Calculated properties

r2SCAN molecular dynamics run on reconstructed a-InGaZnO4 surface with OH, further modified with 3.4 HCl per nm², recoil ejection of ZnCl from the surface, kick along the outward normal to the group ZnCl as a whole, which has 2 Zn-O bonds to the surface and whose Zn lies 1.08 Å below the highest atom, 1.16 nm² cell at 0 K, one trajectory after a recoil of 5.227 eV, the departing fragment being the kicked atoms with any ligands that hung on them, less any that have broken away (remark: may be off, as the trajectory didn't conserve energy well; a learned potential made the glass) finished: kinetic energy of the departing fragment along the normal (at 227.8 fs) = 0.20 eV
r2SCAN molecular dynamics run on bare wurtzite ZnO(10-10) after O → 2 Cl substitution at 0.7 nm⁻², recoil ejection of ZnCl from the surface, kick along the outward normal to the group ZnCl as a whole with ligands that it shared with its neighbours, which has 2 Zn-O, 1 Zn-Cl and 1 Cl-Zn bonds to the surface and whose Zn lies 1.71 Å below the highest atom, 1.34 nm² cell at 0 K, one trajectory after a recoil of 7.225 eV, the departing fragment being the kicked atoms with any ligands that hung on them, less any that have broken away (remark: may be off, as the trajectory didn't conserve energy well) finished: kinetic energy of the departing fragment along the normal (at 15.16 fs) = 6.18 eV, kinetic energy of the departing fragment along the normal (at 31.61 fs) = 4.52 eV, kinetic energy of the departing fragment along the normal (at 49.61 fs) = 3.09 eV, kinetic energy of the departing fragment along the normal (at 70.61 fs) = 1.89 eV, kinetic energy of the departing fragment along the normal (at 103.6 fs) = 0.74 eV, kinetic energy of the departing fragment along the normal (at 157.6 fs) = 0.65 eV
r2SCAN molecular dynamics run on initially bare Al(110), then modified (added Cl: 8.9 per nm²), recoil ejection of AlCl2 from the surface, kick along the outward normal to the group AlCl2 as a whole, which has 2 Al-Cl bonds to the surface and whose Al lies 1.66 Å below the highest atom, 0.90 nm² cell at 0 K, one trajectory after a recoil of 3.123 eV, the departing fragment being the kicked atoms with any ligands that hung on them, less any that have broken away (remark: may be off, as the trajectory didn't conserve energy well) finished: kinetic energy of the departing fragment along the normal (at 22.67 fs) = 2.60 eV, kinetic energy of the departing fragment along the normal (at 45.73 fs) = 1.64 eV, kinetic energy of the departing fragment along the normal (at 80.79 fs) = 0.65 eV, kinetic energy of the departing fragment along the normal (at 131.44 fs) = 0.50 eV, kinetic energy of the departing fragment along the normal (at 174.29 fs) = 0.86 eV, kinetic energy of the departing fragment along the normal (at 213.25 fs) = 0.89 eV
r2SCAN molecular dynamics run on clean W(110) + 14.2 H/nm², recoil ejection of WH from the surface, kick along the outward normal to the group WH as a whole with ligands that it shared with its neighbours, which has 10 W-W, 2 W-H and 2 H-W bonds to the surface and whose W lies 1.10 Å below the highest atom, 0.85 nm² cell at 0 K, one trajectory after a recoil of 11.74 eV, the departing fragment being the kicked atoms with any ligands that hung on them, less any that have broken away finished: kinetic energy of the departing fragment along the normal (at 164.26 fs) = 1.22 eV, kinetic energy of the departing fragment along the normal (at 211.7 fs) = 0.88 eV, kinetic energy of the departing fragment along the normal (at 263.62 fs) = 0.74 eV
r2SCAN molecular dynamics run on clean Mo(110) + 1.2 N/nm², recoil ejection of MoN from the surface, kick along the outward normal to the group MoN as a whole with ligands that it shared with its neighbours, which has 10 Mo-Mo and 3 N-Mo bonds to the surface and whose Mo lies 1.10 Å below the highest atom, 0.84 nm² cell at 0 K, one trajectory after a recoil of 9.319 eV, the departing fragment being the kicked atoms with any ligands that hung on them, less any that have broken away finished: kinetic energy of the departing fragment along the normal (at 14.29 fs) = 7.00 eV, kinetic energy of the departing fragment along the normal (at 28.73 fs) = 4.52 eV, kinetic energy of the departing fragment along the normal (at 46.93 fs) = 4.80 eV, kinetic energy of the departing fragment along the normal (at 63.65 fs) = 4.86 eV, kinetic energy of the departing fragment along the normal (at 83.3 fs) = 2.80 eV, kinetic energy of the departing fragment along the normal (at 114.18 fs) = 0.88 eV
r2SCAN molecular dynamics run on AlN(0001), with three F for every four top Al atoms, recoil ejection of AlF from the surface, kick along the outward normal to the group AlF as a whole with ligands that it shared with its neighbours, which has 3 Al-N and 1 F-Al bonds to the surface and whose Al lies 1.81 Å below the highest atom, 1.00 nm² cell at 0 K, one trajectory after a recoil of 13.7 eV, the departing fragment being the kicked atoms with any ligands that hung on them, less any that have broken away finished: kinetic energy of the departing fragment along the normal (at 7.24 fs) = 11.99 eV, kinetic energy of the departing fragment along the normal (at 15.16 fs) = 8.65 eV, kinetic energy of the departing fragment along the normal (at 24.25 fs) = 5.44 eV, kinetic energy of the departing fragment along the normal (at 36.52 fs) = 2.63 eV, kinetic energy of the departing fragment along the normal (at 54.69 fs) = 1.23 eV, kinetic energy of the departing fragment along the normal (at 77.36 fs) = 0.96 eV